When chalcopyrite MgSnAs<sub>2</sub> (space group I-42d, #122) is calculated with hybrid DFT (HSE06), the calculated minimum vertical gap between the valence and conduction bands is 1.25 eV, the density is 4.40 g/cm^3 and the decomposition energy (negative if stable) is -38 meV atom⁻¹.